DFT results

* Ca2Mg3Zn4 [C2/m]: r2SCAN colour CIELAB (L*) 89, colour CIELAB (a*) 0.00, colour CIELAB (b*) 5, colour CIELAB (C*) 5
* orthorhombic MgRh5Zn6 [#71]: r2SCAN colour CIELAB (L*) 80, colour CIELAB (a*) 1, colour CIELAB (b*) 5, colour CIELAB (C*) 5
* tetragonal Ca2Pt7AlSi3 [#119]: r2SCAN colour CIELAB (L*) 81, colour CIELAB (a*) -1, colour CIELAB (b*) 4, colour CIELAB (C*) 4
* monoclinic Ag6ZnAl5 [#12]: r2SCAN colour CIELAB (L*) 89, colour CIELAB (a*) 0.00, colour CIELAB (b*) 2, colour CIELAB (C*) 2
* monoclinic Y6Si2TeSe3 [#12]: r2SCAN+rVV10 colour CIELAB (L*) 63, colour CIELAB (a*) 2, colour CIELAB (b*) 0.00, colour CIELAB (C*) 2
* tetragonal BaPtAuSn2 [#129]: r2SCAN colour CIELAB (L*) 81, colour CIELAB (a*) -1, colour CIELAB (b*) 12, colour CIELAB (C*) 12
* hexagonal ZrAuZn4 [#191]: r2SCAN colour CIELAB (L*) 77, colour CIELAB (a*) -1, colour CIELAB (b*) 10, colour CIELAB (C*) 10
* orthorhombic SnTaS3 [#62]: r2SCAN+rVV10 colour CIELAB (L*) 66, colour CIELAB (a*) 3, colour CIELAB (b*) 10, colour CIELAB (C*) 10